Simulation summary

C (No. 227), substitutional Be dopant (BeC), charge +1, 3 unpaired electrons | DFT (PBEsol) (remark: from a small supercell, whose images affect the defect strongly) | distance between Be and its nearest C neighbour 1.69 Å | bond-stretching force constant k between Be and its nearest C neighbor 13.8 eV/Å² | Be–C distance (2nd to 4th nearest C atoms) 1.70 Å | bond-stretching force constant between beryllium and each of its 2nd to 4th closest carbon atoms 10.7 eV/Å²